* aqueous cleavage of the P-O bond of [PH(O)2-OPH(O)2]²⁻ by water, model with 3 extra explicit waters, reacting associatively in pure water: r²SCAN-D4/SMD//B3LYP-D4 (remark: this method missed its lab check; continuum solvation is poor at so high a charge) Gibbs energy barrier at 25 °C (largest rise from the reactants or any minimum reached first) 124.2 kJ/mol, log10 of the Eyring rate per bond in s⁻¹ (25 °C, in pure water) -9.0
* InP (F-43m), relaxed [111] tensile loading at a fixed hydrostatic pressure of −2 GPa, stress and strain measured from equilibrium at that pressure: r²SCAN transverse strain (along [1-10], at 15% tensile strain) -1.5 %, transverse strain (along [1-10], at 16.2% tensile strain) -1.4 %, transverse strain (along [1-10], at 17.5% tensile strain) -1.3 %
* wurtzite ZnO (P63mc), C on O's site, in its lowest form at each charge: r²SCAN (remark: not checked against measurements) relaxation volume (charge -1, Fermi level at the valence band top) 1.9 Å³, relaxation volume (charge -1, Fermi level at the conduction band bottom) 0.3 Å³, slope of the formation energy with tensile biaxial strain in the (001) plane (charge -1, Fermi level at the valence band top) -7 meV/%, slope of the formation energy with tensile strain under uniaxial stress along [100] (charge -1, Fermi level at the valence band top, minimum over orientations) -24 meV/%, slope of the formation energy with tensile strain under uniaxial stress along [100] (charge -1, Fermi level at the valence band top, maximum over orientations) 9 meV/%
* a free-standing (001) film of 6 cation layers cut from polar orthorhombic (Pca21) ZrO2, polar axis c, with 2 H2O taken up on each face and 1 × (H⁺ taken off on the positive face and H⁺ added on the negative face) per 27 Å² cell: PBEsol on r²SCAN+rVV10 geometries (remark: not checked against measurements; rough, as the bare film leaves this phase) energy change from the bare film (per cell, taking up H2O, negative if favorable) -6.170 eV
* methyl-functionalized amorphous SiO2 (model of SiOCH) with 2.8 Si-CH3/nm² and 1.4 OH/nm², reaction O-H* + HfCl4 → O-HfCl3* + HCl at a full inhibitor layer of (dimethylamino)trimethylsilane (bound by SiMe3(NMe2) + H* → SiC3H9* + C2H7N; 0.7 per nm²), in-plane cell area 1.45 nm²: r²SCAN+rVV10 (remark: not checked against measurements; one patch of a glass that a learned potential made; the slab may have a lower form) transition-state energy (relative to the separated reactants) 0.23 eV, activation barrier (from the adsorbed state) 0.68 eV, shift of the transition-state energy by the inhibitor (inhibited less uninhibited surface, each at its best site) 0.52 eV, reaction energy (from the separated reactants to the adsorbed products) -0.02 eV, reaction energy (from the separated reactants to the separated products) 0.33 eV
* amorphous In-Zn oxide (In:Zn = 2:1), O atom (bonded to 3 In and 1 Zn at 2.10 to 2.36 Å), defect-free, quenched sample 2: r²SCAN (remark: such values missed their lab check; a learned potential made the glass) quadrupole coupling C_Q of ¹⁷O 2.31 MHz, field-gradient asymmetry η 0.80
* Ta3Be2 (P4/mbm): r²SCAN + SOC + Boltzmann transport (remark: the same calculation in r2SCAN missed its lab check; the phonons aren't converged; the mean free path is too short for Boltzmann transport to be reliable) phonon-limited resistivity at 673 K (along a) 102 μΩ cm, phonon-limited resistivity at 673 K (along c) 53.1 μΩ cm, phonon-limited resistivity at 673 K (averaged over directions) 77.9 μΩ cm
* bare (110) face of molybdenum, reaction MoO2Cl2 → MoO2Cl* + Cl* at a full inhibitor layer of benzaldehyde (bound by benzaldehyde → C7H5O* + ½ H2; 2.0 per nm²), less one molecule per cell,, surface cell area 1.54 nm², p = 10 Pa: transition-state theory on rev-vdW-DF2//r²SCAN+rVV10 (remark: not checked against measurements; an upper limit; with estimated vibrations) log10 of the net rate per site in s⁻¹, ignoring competing reactions (250 °C) 4.2, log10 of the net rate per site in s⁻¹, ignoring competing reactions (400 °C) 4.2, log10 of the net rate per site in s⁻¹, ignoring competing reactions (550 °C) 4.1
* one added water molecule (whole or as two hydroxyls) in amorphous In-Zn oxide (In:Zn = 1:2), at a site beside a void where it rests at charge 0 as two hydroxyls, with O bonded to Zn at 1.95 Å, In at 2.19 Å, Zn at 2.29 Å, and O bonded to Zn at 1.96 Å, Zn at 1.98 Å, Zn at 2.46 Å, Fermi level at the conduction band minimum, against water vapour: DD-PBE0 (remark: a learned potential made the glass; not checked against measurements, and a related check on crystals missed; without dispersion; one site in one model) formation energy (charge 0) -0.77 eV
* clean (100) face of TiN versus amorphous Si3N4 carrying 4.3 NH2 and 4.3 NH groups per square nanometer, initial uptake of RuO4 after the inhibitor isopropanol (100 Pa; a full layer wherever it stays), 10 Pa precursor partial pressure: transition-state theory on optB88-vdW//r²SCAN+rVV10 (no better than guessing on published processes) (remark: r2SCAN+rVV10 missed its lab check on sticking probabilities; first steps on ideal surfaces, not a film's selectivity; one patch of a glass that a learned potential made; the limits are for a further step that takes 1 s or no time; the slab has a lower form; this approach missed its lab check on selectivity; uptake on Si3N4 is rough; uptake on TiN(100) is rough) lower limit of log10 of the uptake rate on TiN(100) over that on Si3N4 (350 °C) 6.7, upper limit of log10 of the uptake rate on TiN(100) over that on Si3N4 (350 °C) 8.4
* isolated system of one neutral hafnium atom and one neutral platinum atom, lowest state identified, atoms colliding head-on, vs. initial relative kinetic energy: scalar-relativistic Hartree-Fock (remark: not checked against measurements; lacks spin-orbit coupling, which matters here) distance of closest approach (at 1 eV) 1.896 Å, distance of closest approach (at 3 eV) 1.829 Å, distance of closest approach (at 10 eV) 1.672 Å, distance of closest approach (at 30 eV) 1.462 Å, distance of closest approach (at 100 eV) 1.214 Å
* 2H-WSe2 (P63/mmc) with 6.25% of the Se atoms replaced by As (2.0×10²¹ cm⁻³), bulk layered compound, periodic impurities in the neutral charge state, lattice vectors from r2SCAN+rVV10 before doping, SOC off: LAK on r²SCAN+rVV10 geometries (remark: not checked against measurements) magnetic moment per dopant 0.27 μB, magnetic moment on As 0.01 μB, magnetic moment on As's neighbors 0.14 μB
* bare (110) face of tungsten, reaction [C5HF6O2]* + Mo(CO)6 → [C5HF6O2]Mo(CO)5* + CO at a full inhibitor layer of hexafluoroacetylacetone (enol) (bound by Hhfac → C5HO2F6* + ½ H2; 2.0 per nm²), in-plane cell area 1.48 nm²: optB88-vdW//r²SCAN+rVV10 (remark: not checked against measurements) reaction energy (from the separated reactants to the adsorbed products) -0.07 eV
* InGaZnO4 (P2/m), Os on Ga's site, with its cations ordered, in its lowest form at each charge: r²SCAN (remark: the supercell may bias an open shell's anisotropy; not checked against measurements) lowest principal value of the elastic dipole (positive if it expands the crystal) (charge +3, Fermi level at the valence band top) 10.0 eV, middle principal value of the elastic dipole (positive if it expands the crystal) (charge +3, Fermi level at the valence band top) 14.6 eV, highest principal value of the elastic dipole (positive if it expands the crystal) (charge +3, Fermi level at the valence band top) 24.2 eV
* bare (0001)-oriented Ru, band of the up-and-down vibration of H bonded to three Ru (one mode per cell) at the reacting site before the step Et* + H* → C2H6 (earlier: C2H6 dissociates at a bond to H), 1.0 nm² per periodic cell: rev-vdW-DF2 (remark: not checked against measurements) infrared intensity (per cell, field normal to the surface) 0.1 km/mol
* (0001)-oriented β-Si3N4 with 6.0 NH2 and 6.0 NH surface species per nm², band of the Si-N stretch of NH2 bonded to Si (mixed with the motion of the slab's own bonds; 3 modes per cell) at the reacting site before the step N-H* + MoCl5 → N-MoCl4* + HCl, 1.5 nm² per periodic cell: rev-vdW-DF2 (remark: not checked against measurements) infrared intensity (per cell, field normal to the surface) 57 km/mol
* gas-phase dissociation NbMe4 → NbMe3 + CH3: B2GP-PLYP-D3(BJ)//ωB97X-D3(BJ) (remark: not checked against measurements) bond dissociation energy at 0 K 2.88 eV
* gas-phase ion-pair formation e⁻ + ZnCpMe → ZnMe⁺ + Cp⁻ + e⁻: r²SCAN-D4//ωB97X-D3(BJ) (remark: not checked against measurements) thermochemical threshold energy at 0 K 8.68 eV
* SiHCl3 adsorbed on clean Ge(100)-(2×2), primitive cell, buckled dimers, molecularly adsorbed at 0.78 per nm²: r²SCAN+rVV10 (remark: at best metastable, as a reacted form is lower in r2SCAN+rVV10) deformation energy of the surface 0.02 eV, deformation energy of the adsorbate 0.04 eV, interaction energy of the deformed adsorbate and surface -0.54 eV, nonlocal dispersion term of the adsorption energy -0.33 eV, zero-point energy change on adsorption 0.01 eV, highest harmonic wavenumber of the adsorbate 2286 cm-1
* otherwise clean GaN(10-10), reaction Ga(CH3)2* → GaCH3* + CH3* (decomposition of an adsorbed fragment; the group's CH3 moves to a surface Ga atom that is three or more bonds from its site, and its Ga atom bonds to a surface N atom that is two bonds from its site) at two bonded surface atoms (Ga-H and N-Ga(CH3)2), 1.32 nm² cell: HSE06-D3(BJ)//r²SCAN+rVV10 (remark: not checked against measurements) reaction energy -0.17 eV, reaction energy (to the product, at the best site found) -0.37 eV
* hydroxylated m-HfO2(-111) (2.3 terminal OH nm⁻², 2.3 bridging OH nm⁻²), reaction O-H* + SiMe2(NMe2)2 → O-SiMe2(NMe2)* + HNMe2 (first ligand exchange), in-plane supercell area 1.31 nm²: r²SCAN+rVV10 (remark: other bonds change too) zero-point correction to the reaction energy (from the separated reactants to the separated products) 0.04 eV
* dissociation of rearranged SbH2Br⁺ into SbHBr⁺ and H in the gas phase: ωB97M-V//ωB97X-D3(BJ) (remark: not checked against measurements) dissociation energy at 0 K 1.92 eV
* formation of [Ce(HO2)3(H2O)4]⁺ from [Ce(HO2)2(H2O)5]²⁺ and HO2⁻ with release of H2O in aqueous solution, ligand, in any protonation state: peroxide: PBE0-D3(BJ)/SMD//B3LYP-D4 with no outer waters (remark: the same calculation in ωB97M-V/SMD missed its lab check; the method's mean absolute error on like measurements is 8.8 log units) log10 of the binding constant at 25 °C 20.0
* gaseous ZrCl3(Me-amd), name: trichloro(N,N'-dimethylacetamidinato)zirconium: ωB97M-V//ωB97X-D3(BJ) N 2p share of the orbital emptied by vertical ionization 81 %, H 1s share of the orbital emptied by vertical ionization 10 %, root-mean-square radius of the orbital emptied by vertical ionization 1.9 Å